crystal & symmetry & functional & σ_abs/V for a small spherical nanoparticle in water at λ = 400–700 nm [μm²/μm³] & σ_abs/V for a small spherical nanoparticle in water at λ = 700–1350 nm [μm²/μm³] \\
\hline
tetragonal Cu-Au-Zn compound Cu2Au4Zn & I4/mmm, #139 & r2SCAN & 26 & 2.0 \\
orthorhombic La-Mg-Ga compound LaMg5Ga3 & Cmcm, #63 & r2SCAN & 13 & 4.1 \\
tetragonal SrIrAs (strontium iridium arsenide) & I4_1md, #109 & r2SCAN & 21 & 7.4 \\
Sr2Pt7Al12 & P-6 & r2SCAN & 19 & 4.6 \\